Calculated properties

interstitial O atom in the vicinity of the a-HfO$_2$/a-In$_3$GaZn$_2$O$_8$ interface, 0.9 Å into the amorphous HfO2 from interface 1, bonded to 2 Hf + 1 O at charge +1, bonded to 1 Hf + 1 In + 1 Zn at charge -2 by r²SCAN (remark: one site in one model; the same calculation in HSE06 missed its lab check) => E(+1/0) − E$_V$, with E$_V$ of amorphous In$_3$GaZn$_2$O$_8$ 0.20 eV, E(0/-2) − E$_V$, with E$_V$ of amorphous In$_3$GaZn$_2$O$_8$ 0.63 eV
Ir3 Lu2 Si5 (Ibam, orthorhombic), r2SCAN-optimized geometry with lattice parameters c < a < b by PBEsol + Boltzmann transport with a constant mean free path (remark: not checked against measurements) => Δρ$_⊥$/ρ$_0$ (orbital, averaged over three axes, Bλ = 100 T·nm) 4.1 %, Δρ$_⊥$/ρ$_0$ (orbital, averaged over three axes, Bλ = 1000 T·nm) 81 %, longitudinal orbital MR (three-axis average, field × mean free path = 100 T nm) 2.1 %, longitudinal orbital MR (three-axis average, field × mean free path = 1000 T nm) 28 %
gas-phase dissociative ionization e⁻ + GaF3(NHMe2) → GaF2(NHMe2) + F⁺ + 2 e⁻ by B2GP-PLYP-D3(BJ)//ωB97X-D3(BJ) (remark: not checked against measurements) => 0 K thermochemical limit for the reaction 23.10 eV
Mo (Im$\bar{3}$m, cubic), Ge substituting for Mo at the (112) coherent twin boundary by r²SCAN => net atomic charge of Ge from Bader analysis, site nearest the fault plane -0.58 e, d$_{NN}$(Ge), site closest to fault plane 2.746 Å, Bader charge of Ge far from the fault -0.57 e, nearest-neighbor distance of Ge far from the fault 2.749 Å, defect relaxation volume away from the fault, in the bulk-like region -1.4 Å3
the gas-phase dissociation AlH3(NCMe)⁻ → AlH3⁻ + MeCN, NCMe: acetonitrile by ωB97M-V//ωB97X-D3(BJ) (remark: not checked against measurements) => D(0 K) 1.09 eV
bare Cu(111), reaction [C4H9S]* + HfCp(NMe2)3 → NMe2* + [C4H9S]Hf(C5H5)(NMe2)2* (HfCp(NMe2)3 = (cyclopentadienyl)tris(dimethylamido)hafnium) at a full inhibitor layer of diethyl sulfide (bound by Et2S → C4H9S* + ½ H2; 2.7 per nm²), 1.48 nm² cell by rev-vdW-DF2//r²SCAN+rVV10 (remark: not checked against measurements; an unconfirmed saddle) => transition-state energy referenced to the reactants at infinite separation 1.60 eV, activation barrier from the adsorbed state 2.25 eV
YZnGa (P63/mmc), r2SCAN structure by r²SCAN+SOC + Boltzmann transport with a constant mean free path (remark: the same calculation in r2SCAN missed its lab check; a component's sign depends on the scattering that is assumed) => ordinary Hall coefficient for B ∥ a and ω$_{cτ}$ ≪ 1 at 295 K (R$_H$ < 0 for electrons) 1.09 ×10⁻¹⁰ m³/C, ordinary weak-field Hall coefficient at 295 K with the field along the c axis (negative for electron-like carriers) -1.13 ×10⁻¹⁰ m³/C, ordinary ⟨R$_H$⟩ (295 K, B → 0, orientation average) 0.350 ×10⁻¹⁰ m³/C
a-InGaO (In:Ga = 1:5), Ga atom (neighbours O at 1.88, 1.89, 1.90, 1.95 and 2.01 Å; nearest metal Ga at 2.83 Å; 4.64 Å from the defect) at interstitial H (charge 0; as a hydroxyl; nearest metals Ga at 2.1 Å, Ga at 2.4 Å, In at 2.7 Å, Ga at 2.7 Å and Ga at 3.3 Å) by LAK on r²SCAN geometries (remark: a learned potential made the glass; this form is never the stable one in HSE06) => s contribution to the local spin moment in the PAW sphere 0.005 electrons, p-electron spin moment of the atom within its PAW sphere 0.004 electrons, d-projected spin population within the atomic PAW sphere 0.002 electrons
alpha-quartz SiO$_2$, O$_{\mathrm{i}}$ center, charge -1, spin 1/2, about C1 symmetry, nucleus: O with 2 Si at 1.59 to 1.62 Å, 4.45 Å from the atom with the most spin by r²SCAN on HSE06 geometries (remark: in a test radical the isotropic part was over 25% off the all-electron value) => isotropic hyperfine interaction with the oxygen-17 nucleus -10.4 MHz, axial component of the ¹⁷O hyperfine tensor, (A∥ − A$_{iso}$)/2 -2.73 MHz
gas-phase reaction GaH2(OMe) → GaH2 + OMe by ωB97M(2)//PBE0-D3(BJ) (remark: not checked against measurements) => bond dissociation enthalpy, ΔH_298 398.5 kJ mol⁻¹
a 2-atom Ta cluster on bare InP(110), lowest form found, including any reaction with the surface by r²SCAN+rVV10 (remark: an atom lies within the surface; it reacts with the surface, and a lower structure may well be missing) => minimum Ta–Ta distance within the cluster 3.01 Å, nearest-neighbour distance to surface P 2.37 Å, overall charge state of the cluster from Bader charge analysis 2.48 e, Hirshfeld net spin population N↑ − N↓ of the cluster 0.0 μ_B, cluster–support adhesion energy, E$_{adh}$ (gas-phase cluster fixed in the adsorbed geometry as reference, positive for binding) 11.36 eV
formation of a rearranged PH(SiH$_3$)⁺ ion via e⁻ + PH$_2$(SiH$_3$) → PH(SiH$_3$)⁺ + H + 2e⁻ in the gas phase by ωB97M-V//ωB97X-D3(BJ) (remark: not checked against measurements) => 0 K thermochemical limit for the reaction 11.11 eV
3C-SiC (F-43m) with Ge on 1.56% of the C sites (7.6×10²⁰ cm⁻³), periodic array of neutral dopants, at the undoped r2SCAN lattice, no spin-orbit coupling by TASK on r²SCAN geometries (remark: not checked against measurements) => doping-induced shift of the lowest level of the split conduction band edge -0.120 eV, spectral weight of the lowest sublevel of the split CBM 33 %, shift of the second-lowest split CBM level upon doping 0.036 eV, spectral weight of the second-lowest level of the split conduction band edge 66 %
reaction CH$_2$C(C)CH$_2$* + O* → CH$_2$C(C)CH* + OH* on the Ru(10$\bar{1}$1) surface by harmonic transition-state theory on optB88-vdW//rev-vdW-DF2 (remark: the same calculation in rev-vdW-DF2 missed its lab check on barriers) => lg(k$_f$/s⁻¹) at 200 °C, site-normalised, unit coverages -3.1, lg(k$_f$/s⁻¹) at 300 °C, site-normalised, unit coverages -0.2, lg(k$_f$/s⁻¹) at 400 °C, site-normalised, unit coverages 1.8, base-10 logarithm of the per-site reverse rate constant in s⁻¹ at 300 °C and unit coverages 4.0
ordered Hf$_{0.5}$Zr$_{0.5}$O$_2$ (P$\bar{1}$, triclinic), Cr$_{\mathrm{Zr}}$ center, ordered alloy by r²SCAN with HSE06 band edges (remark: less sure for a partly filled d or f shell; the host's gap may be too narrow; this method missed its lab check) => (1-/2-) CTL above the VBM 4.66 eV, (1-/2-) CTL below the CBM 0.71 eV
low-density a-InGaZnO$_4$ model with ρ = 5.24 g·cm⁻³, In atom (bonded to 5 O; 2.68 Å from the defect) at an O vacancy holding one H (charge -1; as H on metal; the missing O was bonded to 1 In, 1 Ga and 1 Zn; nearest metals Zn at 1.5 Å, Ga at 1.9 Å, In at 2.2 Å, Zn at 2.7 Å and In at 3.1 Å) by r²SCAN (remark: such values missed their lab check, which had only other elements; a learned potential made the glass; metals trap two of the electrons, and in HSE06 such forms are almost never as stable as charge +1; the sign means little, as η is near 1) => ¹¹⁵In nuclear quadrupole coupling constant (C_Q) 183 MHz, electric field gradient asymmetry parameter 0.92